First-principles data

CsBrF2 [P63/mmc] | DFT-r2SCAN | density: 3.348 g/cm³ | mean distance to the nearest neighbour: 2.234 Å | lattice constant a: 4.958 Å | lattice constant c: 11.69 Å | mean distance from the Cs site to its 6 nearest neighbours: 3.015 Å
tetragonal LaTiN<sub>2</sub> [#123] | DFT-r2SCAN | density: 6.149 g/cm³ | mean distance to the nearest neighbour: 2.197 Å | lattice constant a: 4.068 Å | lattice constant c: 3.505 Å | mean distance from the Ti site to its 4 nearest neighbours: 2.034 Å
RbZnP [P-6m2] | DFT-r2SCAN | density: 3.857 g/cm³ | mean distance to the nearest neighbour: 2.768 Å | lattice constant a: 4.076 Å | lattice constant c: 5.440 Å | mean distance from the P site to its 3 nearest neighbours: 2.353 Å
cubic Ag<sub>3</sub>SO<sub>4</sub>F [#215], uniaxial strain ε = -2% along [110] | DFT-HSE06 | density: 5.644 g/cm³ | mean distance to the nearest neighbour: 1.931 Å | shortest distance from O to its first shell of neighbours: 1.477 Å | longest distance from O to its first shell of neighbours: 1.480 Å | mean transverse strain: 0.940 %